Simulation summary

We ran LDA (VWN) on HfZr3N4 (hafnium zirconium nitride) (space group Pmmm) and found that its DOS within ~0.2 eV of EF is 0.308 states/eV per atom.